Formula  System  Theory  Remark  Result
fluorinated m-HfO₂(001) with 7.6 bridging F/nm²  N atom (bonded to 2 H and N, and to Hf of the surface; donating an H bond to F; one of 2 alike) of intact adsorbed N2H4, coverage 0.95 per nm²  r²SCAN ΔSCF on r²SCAN+rVV10 geometries  its lab check passed, but had no case like this; one of several forms of this termination; the surface is metastable, as it has a lower form  N 1s core ionization energy (relative to the vacuum level of the surface with no adsorbate, calibrated using one experimental peak) 407.12 eV
β-Si₃N₄ (10-10) surface without adsorbates  surface N atom (bonded to 3 Si; 2.0 Å below the adsorbate-free surface's top heavy atom; N-Si 1.72 to 1.75 Å) beside reacted InMe3 (split into CH3In (on N) and 2 × CH3 (on Si)), coverage 0.76 per nm²  PBEsol ΔSCF on r²SCAN+rVV10 geometries  its lab check passed, but had no case like this; other products may be lower  N 1s core ionization energy (relative to the vacuum level of the surface with no adsorbate, calibrated using one experimental peak) 402.91 eV; nitrogen 1s core-electron binding energy shift (ΔCEBE) from the same level in the substrate -0.75 eV